Simulation summary

At the HSE06 on r2SCAN geometries level, an O vacancy (charge +1; the missing O was bonded to 1 In, 2 Ga and 1 Zn; nearest metals Ga at 2.0 Å, In at 2.4 Å, Ga at 2.5 Å, Ga at 2.8 Å and Zn at 2.9 Å) in am-InGaZnO4 (remark: not checked against measurements; a learned potential made the glass; it may ionize in a larger cell; this form is never the stable one in HSE06) shows a standard deviation σ of the entire In, Ga and H hyperfine pattern in ESR of 98.7 mT, a standard deviation σ of the entire In, Ga and H hyperfine pattern in ESR after removing the nucleus with the largest contribution of 26.3 mT and a spin participation ratio (as a fraction of a cell of about 170 atoms) of 0.032.